First-principles data

Calculations on an O atom (bonded to 1 Ga and 3 Zn at 1.86 to 2.07 Å) in amorphous InGaZnO4 of low density (4.75 g/cm³) (defect-free, quenched sample 4) with HSE06 on r2SCAN geometries (remark: such values missed their lab check; a learned potential made the glass) yield a ¹⁷O quadrupole coupling C_Q (eQV_zz/h) of -1.63 MHz.